First-principles data

| Compound | System | Functional | Remark | Result |
|---|---|---|---|---|
| additional F atom in a-Ta36Si14N50 | in one cell, at the most stable site, with nearby atoms Ta 2.05, Ta 2.19, N 2.42 Å away, without zero-point energy | DFT-r2SCAN | not checked against measurements; a learned potential made the glass | solution energy at the most stable site (per atom, from F2 gas) -4.17 eV |
| additional C atom in a-Ta2N | in one cell, at the most stable site, with nearby atoms Ta 2.11, Ta 2.17, Ta 2.21, Ta 2.28, Ta 2.33, Ta 2.51 Å away, without zero-point energy | RPBE on rescaled r²SCAN geometries | not checked against measurements; a learned potential made the glass | solution energy at the most stable site (per atom, from diamond) -1.56 eV |
| additional O atom in a-W4N | 1 cell, minimum-energy site, neighbor distances d(W) = 2.01, 2.02, 2.07, 2.10 Å, excl. ZPE | RPBE on rescaled r²SCAN geometries | not checked against measurements; a learned potential made the glass | solution energy at the most stable site (per atom, from triplet O2 gas) -1.88 eV |
| additional H atom in a-MoN | in one cell, at the most stable site, with nearby atoms N 1.03, Mo 2.48, N 2.61 Å away, without zero-point energy | DFT-r2SCAN | not checked against measurements; a learned potential made the glass | solution energy at the most stable site (per atom, from H2 gas) -0.34 eV |
| additional H atom in a-Ti60Ni40 | no ZPVE, mean of per-cell values | RPBE on rescaled r²SCAN geometries | the same calculation in r2SCAN missed its lab check on diffusion barriers; a learned potential made the glass | solution energy at the most stable site (per atom, from H2 gas) -0.59 eV |
| additional H atom in a-Cu50Zr50 | 1 cell, minimum-energy site, neighbor distances d(Zr) = 2.04, 2.08, 2.11, 2.11 Å, excl. ZPE | RPBE on rescaled r²SCAN geometries | the same calculation in r2SCAN missed its lab check on diffusion barriers; a learned potential made the glass | solution energy at the most stable site (per atom, from H2 gas) -0.77 eV |
| additional H atom in a-Mo2C | most favorable site in a single supercell, 1.81, 1.88 and 2.00 Å from nearby Mo atoms, zero-point energy not included | DFT-r2SCAN | not checked against measurements; a learned potential made the glass | solution energy at the most stable site (per atom, from H2 gas) -0.12 eV |
| additional H atom in a-WN | no ZPVE, mean of per-cell values | RPBE on rescaled r²SCAN geometries | not checked against measurements; a learned potential made the glass | solution energy at the most stable site (per atom, from H2 gas) -0.10 eV |